LDA gives Ti2Co (Fd-3m) (remark: doubtful: it includes the strain energy of another functional's geometry) an E_form of -0.3 eV/atom.
LDA gives CaNiCN (P4/nmm) (remark: doubtful: it includes the strain energy of another functional's geometry) an E_form of -0.7 eV/atom.
GGA-PBEsol gives Cr3CAs (Cmcm) (remark: not the ground state; doubtful: it relaxed to a cell whose proportions differ from the given one's by over 8%) a net magnetic moment μ of 0.2 μB/atom.
HSE predicts that RhNiGe (F-43m) has a K_0 of 188 GPa.
r²SCAN predicts that a film with its surfaces parallel to the (100) planes of Zn2In3 (approximately 11 Å thick, with Mg on the outermost In sites) has an electronic density of states near the Fermi level (within about 0.2 eV) of 0.393 states/eV per atom.
r²SCAN+D4 gives a K4AgCl5(100) slab (I4) (14.3 Å thin film) a VBM depth below vacuum of 5.4 eV.
r²SCAN predicts that the (001) surface of rock-salt ThC (Fm-3m) (13.2 Å film) has a surface energy σ of 0.9 J m-2.
r²SCAN predicts that Lu4SnGeTe2 (I-4) has a hole effective mass (harmonic mean over directions) of 0.581 m₀.
HSE06+D3(BJ) gives a sheet of InGa2Te3 (Cm) (1 layer) (remark: doubtful: it includes the strain energy of another functional's geometry) an E_form of -0.3 eV/atom.
r²SCAN gives a neutral Al-on-Si antisite (site 2 of 3) in Co3AlSi5 (P-1) (36-atom cell, from the pure elements) a ΔE_f of 0.2 eV.
MS0 predicts that the neutral V(Ta) defect (15-fold site) in Ta4Cr3 (P6/mmm) (28-atom simulation cell) has an electronic density of states near the Fermi level (within about 0.4 eV) of 0.920 states/eV per atom.
SCAN+rVV10 predicts that the neutral Rh(Ir) defect in Ir4Rh5 (I4/mmm) (supercell of 27 atoms, under rhodium-rich conditions) (remark: doubtful: it includes the strain energy of another functional's geometry) has a ΔE_f of 0.0 eV.
mBEEF predicts that the Re(Ti) defect in A15 Ti3Pt (site fraction 1/24) (remark: doubtful: it includes the strain energy of another functional's geometry) has a substitution energy of -0.2 eV.
HSE03 gives a TiV2C2(11-20) slab (R-3m) (8.8 Å thin film) an electronic density of states near the Fermi level (within about 0.2 eV) of 0.424 states/eV per atom.
DD-PBE0 predicts that pyrite-type PtN2 has a computed maximum gap around the Fermi energy of 1.787 eV and a computed ε(lowest unoccupied) − ε(highest occupied) of 1.787 eV.
r²SCAN+D3(BJ) gives H4MnS2Cl2 (C2/m) a max. atomic spin moment m_s of 4.511 μ_B.
r²SCAN gives Pb substituting for Al (site 2 of 4) in GaAl4BP6 (P1) (1 in 8) a cell length a of 3.767 Å, a lattice constant b of 6.201 Å, a lattice parameter c of 10.20 Å, an average of the 4 shortest interatomic distances from the doping site of 2.650 Å and a relative change in volume per atom of 3.105 %.
PET-MAD-S 1.6 (machine-learned potential) gives the neutral Pd(Ga) defect in Pd4CuGaAs (P4/mmm) (28-atom cell, chemical potentials of the pure elements) a ΔE_f of 1.6 eV.
GGA-PBEsol gives the Ru(Rh) defect in La2RhAs2 (P6_3/mmc) (site fraction 1/6) an electronic density of states near the Fermi level (within about 0.4 eV) of 0.532 states/eV per atom.
r²SCAN+rVV10 gives Sb6SeTe8 (C2/m) (remark: doubtful: the gap is so narrow that the bands may be inverted) a conduction-band effective mass of 0.10 m₀.
HSE gives InGaAl4P6 (P1) a V/N of 21 Å^3/atom.
SOGGA predicts that Hf4V4Si3Ge (Amm2) (remark: doubtful: it includes the strain energy of another functional's geometry) has a ΔH_mix relative to HfVGe (I4/mmm) and HfVSi (I4/mmm) of -0.600 meV per atom.
PET-OMAD-S (machine-learned potential) predicts that the (100) surface of Cs2PbBr4 (C2/m) (6.2 Å film) has a surface energy σ of 0.1 J m-2.
HSE predicts that the neutral C(i) defect in Y6In2CO (Fm-3m) (30-atom cell, chemical potentials of the pure elements) (remark: doubtful: it includes the strain energy of another functional's geometry) has a ΔE_f of 0.9 eV.
GGA-PBEsol predicts that Ce substituting for Ti in C54 TiSi2 (Fddd) (1 in 12) has a substitution energy of 3.3 eV.
vdW-DF-C09 predicts that a ScIrGa(10-10) slab (P-62m) (12.1 Å thin film) (remark: doubtful: it includes the strain energy of another functional's geometry) has a surface energy σ of 2.0 J m-2.
r²SCAN gives ScTiCu4GaAl (P4/mmm) an electronic density of states near the Fermi level (within about 0.4 eV) of 0.294 states/eV per atom.
GGA-PBEsol gives a TiPt(010) slab (Pnma) (8.9 Å thin film) a work function of 4.7 eV.
HSE03 gives the Pb(Si) defect in L21 MnFe2Si (site fraction 1/8) (remark: doubtful: the result may owe much to the strain of another method's geometry) an electronic density of states near the Fermi level (within about 0.4 eV) of 0.509 states/eV per atom, a spin polarisation of the electronic states near the Fermi level of -43.46 %, a net spin magnetic moment per cell of 66.12 μ_B and a max. atomic spin moment m_s of 3.452 μ_B.
r²SCAN+SOC gives a CaRuGa2(100) slab (Pnma) (7.3 Å thin film) a surface energy σ of 1.3 J m-2.
r²SCAN gives a D03 Ta3W(110) slab (4.6 Å thin film) an average nearest-neighbor distance ⟨d_NN⟩ of 2.650 Å, a film thickness (nucleus to nucleus) of 2.308 Å and a minimum nearest-neighbour distance of 2.622 Å.
GGA-PBEsol gives the N(O) defect (1-fold site) in Sn3PO4F3 (P1) (site fraction 1/12) a net spin magnetic moment per cell of 1 μ_B and a max. atomic spin moment m_s of 0.150 μ_B.